Computed values

Fe₂Au₅Si (Pbam, orthorhombic)
functional: PET-OMat-S (machine-learned potential)
remark: not the ground state
formation energy: 0.15 eV per atom

Cs2KVBr6 (Fm-3m)
functional: MS2
remark: doubtful: it includes the strain energy of another functional's geometry
formation energy: -1.63 eV per atom

MgAg₂TeSe₄ (Imma, orthorhombic), Imma site ordering, fraction of unlike pairs = 46%
functional: DFT (r2SCAN)
formation energy: -0.39 eV per atom

Ti3Ga (Cmcm)
functional: DFT-PBEsol
formation energy: -0.36 eV per atom

Zr₆AgSn (Pm-3, cubic)
functional: PET-OMAD-S (machine-learned potential)
formation energy: -0.23 eV per atom

VFeRhPt (Pmmm, orthorhombic)
functional: DFT (LDA)
remark: doubtful
formation energy: -0.38 eV per atom

Mg₂YPO₆ (R3, rhombohedral)
functional: DFT (r2SCAN)
formation energy: -2.88 eV per atom

LiSbO3 (R-3c)
functional: hybrid DFT (HSE06)
formation energy: -1.72 eV per atom

PtPdCuGa (P4mm, tetragonal)
functional: r2SCAN+SOC
formation energy: -0.43 eV per atom

Sr₂Ti₂Bi₂OF₂ (I4/mmm, tetragonal)
functional: TPSS
remark: doubtful: it includes the strain energy of another functional's geometry
formation energy: -2.17 eV per atom

In₅Ga₂As₂Sb₅ (R3m, rhombohedral)
functional: PET-OMat-S (machine-learned potential)
formation energy: -0.14 eV per atom

Cd₂Mn₂SSe₃ (P1, triclinic)
functional: DFT (r2SCAN)
formation energy: -0.87 eV per atom

CdHgZn₂Se₄ (Pm, monoclinic)
functional: SevenNet-l3i5+D3(BJ) (machine-learned potential)
formation energy: -0.50 eV per atom

TaMo₂Si₂C₅ (P3m1, trigonal)
functional: SevenNet-l3i5 (machine-learned potential)
formation energy: 0.18 eV per atom

Ca2ZnWO6 (I4/m)
functional: DFT-PBEsol
formation energy: -2.52 eV per atom

WMoSSe₂Te (P3m1, trigonal)
functional: DFT (LDA)
remark: doubtful: it includes the strain energy of another functional's geometry
formation energy: -0.58 eV per atom